{"compound": "Ag4InSn2Sb", "space_group": "I4/mmm", "method": "WC", "remark": "doubtful: it includes the strain energy of another functional's geometry", "formation energy [eV atom⁻¹]": 0.2}
{"compound": "trigonal Hf₂S₂Se₄Ta", "space_group": "P3m1", "method": "r²SCAN+rVV10", "remark": "doubtful: it includes the strain energy of another functional's geometry", "formation energy [eV atom⁻¹]": -1.4}
{"compound": "Ag10Au2In3Sn", "space_group": "Pmmm", "method": "r²SCAN", "formation energy [eV atom⁻¹]": 0.0}
{"compound": "rhombohedral NaSScSe", "space_group": "R3m", "method": "r²SCAN", "formation energy [eV atom⁻¹]": -1.9}
{"compound": "monoclinic Na₂Ni₂O₆Te", "space_group": "C2/m", "method": "PBE+U", "formation energy [eV atom⁻¹]": -1.7}
{"compound": "GaAlBP3", "space_group": "Cm", "method": "r²SCAN", "formation energy [eV atom⁻¹]": -0.4}
{"compound": "rhombohedral Au₄B", "space_group": "R3̄m", "method": "PET-OMAD-S (machine-learned potential)", "formation energy [eV atom⁻¹]": 0.2}
{"compound": "AgAlHfSe4", "space_group": "I-4", "method": "SCAN", "remark": "doubtful: it includes the strain energy of another functional's geometry", "formation energy [eV atom⁻¹]": -0.9}
{"compound": "orthorhombic O₁₁Sr₄Zr₄", "space_group": "Amm2", "method": "HSE", "formation energy [eV atom⁻¹]": -3.3}
{"compound": "tetragonal Ge₂LaPtSi", "space_group": "I4mm", "method": "GGA-PBEsol", "formation energy [eV atom⁻¹]": -0.8}
{"compound": "monoclinic Nb₂Si₃Zr₂", "space_group": "C2/m", "method": "r²SCAN+rVV10", "formation energy [eV atom⁻¹]": -0.5}
{"compound": "Ni11Si5", "space_group": "Pm-3m", "method": "DFT-LDA", "remark": "doubtful: it includes the strain energy of another functional's geometry", "formation energy [eV atom⁻¹]": -0.5}
{"compound": "orthorhombic Ge₂LiP₃", "space_group": "Imm2", "method": "MS2", "remark": "doubtful: it includes the strain energy of another functional's geometry", "formation energy [eV atom⁻¹]": -0.2}
{"compound": "monoclinic Mg₃S₂Se", "space_group": "Cc", "method": "r²SCAN", "formation energy [eV atom⁻¹]": -1.6}
{"compound": "Mg3Nb2S8", "space_group": "C2/m", "method": "r²SCAN", "formation energy [eV atom⁻¹]": -1.2}
{"compound": "tetragonal Mn₂Sn₂Yb", "space_group": "I4/mmm", "method": "MACE-MPA-0 (machine-learned potential)", "remark": "not the ground state", "formation energy [eV atom⁻¹]": -0.1}
{"compound": "trigonal GaHfTi₃Zr₃", "space_group": "P3m1", "method": "GGA-PBEsol", "formation energy [eV atom⁻¹]": -0.1}
{"compound": "CeRu2As2", "space_group": "I4/mmm", "method": "OFR2", "formation energy [eV atom⁻¹]": -0.7}
{"compound": "cubic perovskite O₃SrV", "method": "r²SCAN+rVV10", "formation energy [eV atom⁻¹]": -3.1}
{"compound": "Cs2InBiI6", "space_group": "R-3", "method": "MACE-MPA-0 (machine-learned potential)", "formation energy [eV atom⁻¹]": -1.1}
{"compound": "orthorhombic Ag₂CdSiTe₄", "space_group": "Aem2", "method": "PET-OMat-S (machine-learned potential)", "formation energy [eV atom⁻¹]": -0.1}
{"compound": "rhombohedral CuGa₂Y₄Zn", "space_group": "R3̄m", "method": "r²SCAN", "formation energy [eV atom⁻¹]": -0.5}
{"compound": "monoclinic Pt₄Sc₃Zn₂", "space_group": "C2/m", "method": "GGA-PBEsol", "formation energy [eV atom⁻¹]": -1.0}
{"compound": "orthorhombic NW", "space_group": "Pnma", "experimental value": "NW (phase not stated): formation enthalpy = -24 kJ/mol", "method": "DFT-LDA", "remark": "doubtful: it includes the strain energy of another functional's geometry", "formation energy [eV atom⁻¹]": -0.6}
{"compound": "orthorhombic Co₂GeRuSi₂", "space_group": "Amm2", "method": "GGA-PBEsol", "formation energy [eV atom⁻¹]": -0.4}
{"compound": "triclinic GaGeIn₂Zn₂", "space_group": "P1̄", "system": "ordered P1̄ structure with 67% unlike-atom pairs", "method": "PET-OMAD-S (machine-learned potential)", "formation energy [eV atom⁻¹]": 0.1}
{"compound": "hexagonal FeNiPd", "space_group": "P6̄m2", "method": "r²SCAN+rVV10", "remark": "doubtful: it includes the strain energy of another functional's geometry", "formation energy [eV atom⁻¹]": 0.0}
{"compound": "orthorhombic C₄Ti₃V", "space_group": "Cmmm", "method": "r²SCAN", "formation energy [eV atom⁻¹]": -0.9}
{"compound": "rhombohedral AuN₄Sr₈", "space_group": "R3̄m", "method": "PET-OMAD-S (machine-learned potential)", "formation energy [eV atom⁻¹]": -0.6}
{"compound": "trigonal SiTe₃Y", "space_group": "P3̄1m", "method": "r²SCAN+rVV10", "remark": "doubtful: it includes the strain energy of another functional's geometry", "formation energy [eV atom⁻¹]": -0.9}
{"compound": "In4BiAs2Sb", "space_group": "P-4m2", "method": "DFT-LDA", "remark": "doubtful: it includes the strain energy of another functional's geometry", "formation energy [eV atom⁻¹]": -0.1}
{"compound": "rhombohedral AgRu₃Y₂", "space_group": "R3̄m", "method": "GGA-PBEsol", "formation energy [eV atom⁻¹]": -0.2}